Sc2Hf3N5 in I4/mmm was studied in r2SCAN meta-GGA, where its bulk modulus equals 255 GPa.